Calculated properties

NbCr2C2 (R-3m)
functional: vdW-DF3-opt1
density of states within about 0.2 eV of the Fermi level: 0.912 states/eV per atom

Mg3ZnN (Pm-3m)
functional: HSE03
theoretical band gap: 0.00 eV

A15 V3Pd (Pm-3n)
functional: r2SCAN+rVV10
density of states within about 0.2 eV of the Fermi level: 1.503 states/eV per atom

Sc4ZrN4 (I4/m)
functional: WC+SOC
density of states within about 0.2 eV of the Fermi level: 0.322 states/eV per atom

Ti4Bi2Sb5As (Amm2), +1.2% biaxial strain in the (010) plane
functional: PBEsol
volume: 21.4 Å³ per atom

CaInAlCl4F2 (C2)
functional: HISS
remark: doubtful
hole mass (harmonic mean over directions): 2.853 m_e

CoCu4In (F-43m)
functional: PBEsol
remark: not the ground state
volume: 12.8 Å³ per atom

CdZn4SeTe4 (R3m)
functional: LDA
formation energy: -0.27 eV per atom